DFT results

## the aqueous oxidation of the Ge-Ge bond of Ge(GeH3)(SiH3)(OH)-GeH3 (a cluster model of SiGe) by H2O2, 3 further explicit waters, etchant at 1 mol/L, multistep oxidation
ωB97M-V/SMD//B3LYP-D4 results
remark: this method missed its lab check
electronic energy change on forming the reactant complex from the isolated reactants: -39.4 kJ mol⁻¹
electronic energy of the first transition state (Ge–O bond formation with 3 hydrogen transfers) with respect to the isolated reactants: 57.1 kJ mol⁻¹
electronic energy of the intermediate (IM, adduct) relative to the separated-reactant asymptote: 53.6 kJ mol⁻¹
electronic energy of the second transition state relative to the separated reactants (Ge-O forms, Ge-Ge breaks, O-O breaks and H transfer): 93.9 kJ/mol
electronic energy of the product complex relative to the isolated reactants: -409.2 kJ mol⁻¹

## 2H-tungsten disulfide in P63/mmc, Sr-for-W substitution
G0W0 from r²SCAN + r²SCAN+rVV10 relaxation energies results
remark: not converged with the cell's size; a lower state may be missing; a doubtful quasiparticle; not checked against measurements
(−/2−) CTL above the VBM: 0.90 eV

## the antiphase boundary on (0 0 1) with displacement vector 1/2[1 0 0] in fluorite AuAl2
r2SCAN results
remark: not checked against measurements
γ_APB: 0.705 J/m^2

## antipolar orthorhombic (Pbca) Hf0.5Zr0.5O2, clamped to the polar phase's (111) plane at -3% biaxial strain, in its own lowest orientation, one quasi-random Hf16Zr16O64 cell
PBEsol results
remark: not checked against measurements
energy difference from the polar Pca2_1 film, E − E_film(Pca2_1): -22.5 meV per formula unit

## gas-phase reaction CoCp(CO)(NCMe) → CoCp(CO) + MeCN, NCMe: acetonitrile
a collision-limit estimate on r²SCAN-D4//PBE0-D3(BJ) results
remark: not checked against measurements; a ground state's spin is unsure
log10(k∞,max/s⁻¹) at 200 °C: 8.3
log10(k∞,max/s⁻¹) at 300 °C: 10.0
log10(k∞,max/s⁻¹) at 400 °C: 11.2

## single H atom adsorbed on the pristine β-Si3N4(0001) surface
PBEsol results
remark: the same calculation in r2SCAN+rVV10 missed its lab check on barriers; the surface is metastable, as it has a lower form
minimum activation energy for surface diffusion by hopping: 2.148 eV

## bare Mo(110), C atom (bonded to H, 2 C and Mo, and to Mo of the surface; C-C 1.44 to 1.48 Å, C-Mo 2.40 Å, C-surface Mo 2.55 Å; one of 2 alike) of intact adsorbed Mo(C6H6)2, coverage 0.89 per nm²
r²SCAN ΔSCF on r²SCAN+rVV10 geometries results
remark: its lab check passed, but had no case like this; partly dissociated, with a bond stretched by over 18%; at best metastable, as a reacted form is lower
binding energy Eb of the carbon 1s level with respect to the Fermi energy after calibration to one experimental line: 284.44 eV

## tBuOH adsorbed on Ru(0001), with a quarter layer of O in hcp hollows (2×2), molecularly adsorbed at 0.99 per nm²
r²SCAN+rVV10 results
remark: not checked against measurements
adsorption energy (negative if bound): -1.31 eV